Calculated properties

## MnCoNi in I4mm, No. 107
GGA-PBEsol results
remark: doubtful
density: 9.426 g/cm^3
mean NN distance: 2.381 angstrom
a-axis length: 2.419 angstrom
unit cell dimension c: 10.39 angstrom
mean bond length between the Mn site and its 12 nearest neighbours: 2.413 angstrom

## Sc4C2Ge in R3m, No. 160
rev-vdW-DF2 results
density: 3.511 g/cm^3
mean NN distance: 2.365 angstrom
a-axis length: 3.457 angstrom
unit cell dimension c: 37.90 angstrom
mean first-shell distance at the Sc site: 2.419 angstrom

## AlMn in P4/mmm
GGA-PBEsol results
remark: not the ground state
density: 5.474 g/cm^3
mean NN distance: 2.538 angstrom
a-axis length: 2.788 angstrom
unit cell dimension c: 3.196 angstrom
mean bond length between the Al site and its 12 nearest neighbours: 2.621 angstrom
experimental value: a = 2.77, c = 3.54 Å (τ, tetragonally distorted CsCl type); AlMn (τ (L1_0), P4/mmm): density = 5.2 g/cm³

## HfZr2VO8 in Pmm2, No. 25
GGA-PBE results
density: 6.808 g/cm^3
mean NN distance: 2.034 angstrom
a-axis length: 3.551 angstrom
lattice constant b: 3.555 angstrom
unit cell dimension c: 10.43 angstrom
mean bond length between the V site and its 4 nearest neighbours: 1.989 angstrom